amorphous InGaZnO4 (cooled at 3 K/ps), In atom (bonded to 6 O; to 5 O without the defect; 3.60 Å from the defect) at interstitial H (charge -1; as a hydroxyl; nearest metals Zn at 2.5 Å, Zn at 2.6 Å, Ga at 2.7 Å, Zn at 2.8 Å and Ga at 3.2 Å); r²SCAN (remark: not checked against measurements; a learned potential made the glass; metals trap two of the electrons, and in HSE06 such forms are almost never as stable as charge +1; includes a lasting rearrangement of the glass; without the cell's charged background, about 0.2 eV higher per unit of positive charge; with the core hole its sign may differ); initial-state In 1s binding energy relative to the average for indium in the defect-free film: 0.17 eV; In 1s binding energy shift in the initial-state approximation, relative to the same atom without the defect: 0.10 eV